First-principles data

With r2SCAN meta-GGA, we obtain for ZrNb5Ru6 (space group P2/m) a nearest neighbours (Nb–Ru) of 2.66 Å, a nearest neighbours (Zr–Ru) of 2.68 Å and a nearest neighbours (Nb–Nb) of 2.72 Å.

Calculations on iridium-193 Mössbauer spectra of tetragonal ZnIr4Sr2Sb3 (space group P-4m2) with r2SCAN meta-GGA yield a mean isomer shift against Ir metal of -0.48 mm/s.

Calculations on rhombohedral NiN2O6 (space group R-3) with r2SCAN+U yield a bulk modulus of 51 GPa.

Calculations on LiGd3SiS7 (space group P63) with r2SCAN meta-GGA yield a magnetisation of 0.33 T.